Calculated properties

β-silicon nitride, Mn-for-Si substitution, spin-polarized, total moment 2 μB at charge state +1 and 3 μB at charge state 0 / HSE06 + one-dimensional multiphonon theory (remark: such values missed their lab check badly, and real capture can be far faster) / direct multiphonon capture cross-section at 300 K (hole capture at charge 0) 5.4e-15 cm² / direct multiphonon capture cross-section at 150 K (hole capture at charge 0) 7.9e-15 cm² / direct multiphonon capture cross-section at 450 K (hole capture at charge 0) 4e-15 cm² / direct multiphonon capture coefficient at 300 K (hole capture at charge 0) 6.2e-08 cm³/s / activation energy of the capture cross-section near 300 K (hole capture at charge 0) -0.02 eV
diamond cubic Si [Fd-3m], As on Si's site next to a vacancy of Si, net spin 1 μB at charge 0 and 0 μB at charge -1 / r²SCAN + one-dimensional multiphonon theory with HSE06 coupling (remark: the spin is unsure; a lower electronic state was found; such values missed their lab check badly, and real capture can be far faster) / direct multiphonon capture cross-section at 300 K (electron capture at charge 0) 2.9e-14 cm²
monoclinic ZrO2 [P21/c], Os on Zr's site, net spin 3 μB at charge +1 and 2 μB at charge 0 / HSE06 + one-dimensional multiphonon theory (remark: from an extrapolated curve; other routes probably dominate; such values missed their lab check badly, and real capture can be far faster) / direct multiphonon capture cross-section at 300 K (electron capture at charge +1) 6.6e-22 cm² / direct multiphonon capture cross-section at 150 K (electron capture at charge +1) 3.3e-22 cm² / direct multiphonon capture cross-section at 450 K (electron capture at charge +1) 2.9e-21 cm² / direct multiphonon capture coefficient at 300 K (electron capture at charge +1) 4.4e-15 cm³/s / activation energy of the capture cross-section near 300 K (electron capture at charge +1) 0.07 eV
monoclinic InGaZnO4 (IGZO) [P2/m], Zn vacancy, ordered cation arrangement, net magnetization 1 μB (q = +1), 0 μB (q = 0) / r²SCAN + one-dimensional multiphonon theory with HSE06 coupling (remark: one charge is never the lowest (negative U); from an extrapolated curve; other routes probably dominate; such values missed their lab check badly, and real capture can be far faster) / direct multiphonon capture cross-section at 300 K (electron capture at charge +1) 3.3e-15 cm²
GaN (gallium nitride), N self-interstitial, spin-polarized, total moment 2 μB at charge state +1 and 1 μB at charge state 0 / DD-r²SCAN + one-dimensional multiphonon theory with HSE06 coupling (remark: other routes probably dominate; such values missed their lab check badly, and real capture can be far faster) / direct multiphonon capture cross-section at 300 K (electron capture at charge +1) 1.5e-16 cm²
monoclinic HfO2 [P21/c], Ir on Hf's site, net spin 1 μB at charge 0 and 0 μB at charge -1 / HSE06 + one-dimensional multiphonon theory (remark: the host also self-traps holes; from an extrapolated curve; other routes probably dominate; such values missed their lab check badly, and real capture can be far faster) / direct multiphonon capture cross-section at 300 K (hole capture at charge -1) 6.2e-24 cm² / direct multiphonon capture cross-section at 150 K (hole capture at charge -1) 1.4e-24 cm² / direct multiphonon capture cross-section at 450 K (hole capture at charge -1) 5.2e-23 cm² / direct multiphonon capture coefficient at 300 K (hole capture at charge -1) 4.1e-17 cm³/s / activation energy of the capture cross-section near 300 K (hole capture at charge -1) 0.11 eV
monoclinic gallium(III) oxide, As-for-O substitution, on O bonded to 4 Ga at 2.01 Å on average, magnetization 0 μB per cell at charge +3 and 1 μB per cell at charge +2, not the lowest-energy form at charge +2 / r²SCAN + one-dimensional multiphonon theory with HSE06 coupling (remark: it has rearranged away from the named sites; one charge is never the lowest (negative U); from an extrapolated curve; other routes probably dominate; such values missed their lab check badly, and real capture can be far faster) / direct multiphonon capture cross-section at 300 K (electron capture at charge +3) 8.3e-17 cm²
alpha-quartz SiO2 [P3221], P on Si's site, net spin 1 μB at charge 0 and 0 μB at charge -1, in a metastable form at charge 0 / HISS + one-dimensional multiphonon theory with HSE06 coupling (remark: one charge is never the lowest (negative U); one vibration describes it poorly; other routes probably dominate; depends on where the coupling is taken; such values missed their lab check badly, and real capture can be far faster) / direct multiphonon capture cross-section at 300 K (hole capture at charge -1) 1.4e-23 cm²
corundum (aluminum oxide), H at an interstitial site, spin-polarized, total moment 1 μB at charge state 0 and 0 μB at charge state -1 / DD-r²SCAN + one-dimensional multiphonon theory with HSE06 coupling (remark: one charge is never the lowest (negative U); such values missed their lab check badly, and real capture can be far faster) / direct multiphonon capture cross-section at 300 K (electron capture at charge 0) 2.8e-16 cm²
4H-silicon carbide, Co-for-Si substitution, hexagonal Si site, spin moment 4 μB in charge state -1 and 3 μB in charge state -2 / r²SCAN + one-dimensional multiphonon theory with HSE06 coupling (remark: the spin is unsure; other routes probably dominate; such values missed their lab check badly, and real capture can be far faster) / direct multiphonon capture cross-section at 300 K (electron capture at charge -1) 1.1e-20 cm² / direct multiphonon capture cross-section at 300 K (hole capture at charge -2) 4.8e-24 cm²
zinc-blende GaAs [F-43m], Re on Ga's site, net spin 1 μB at charge +1 and 0 μB at charge 0 / HISS + one-dimensional multiphonon theory with HSE06 coupling (remark: from an extrapolated curve; other routes probably dominate; such values missed their lab check badly, and real capture can be far faster) / direct multiphonon capture cross-section at 300 K (hole capture at charge 0) 1.9e-20 cm²
Ge (germanium), substitutional Pt, spin-polarized, total moment 0 μB at charge state 0 and 1 μB at charge state -1 / HSE06 + one-dimensional multiphonon theory (remark: the spin is unsure; the carrier changes its orbital on the way; from an extrapolated curve; such values missed their lab check badly, and real capture can be far faster) / direct multiphonon capture cross-section at 300 K (electron capture at charge 0) 2.3e-17 cm² / direct multiphonon capture cross-section at 150 K (electron capture at charge 0) 6e-19 cm² / direct multiphonon capture cross-section at 450 K (electron capture at charge 0) 1e-16 cm² / direct multiphonon capture coefficient at 300 K (electron capture at charge 0) 5.8e-10 cm³/s / activation energy of the capture cross-section near 300 K (electron capture at charge 0) 0.11 eV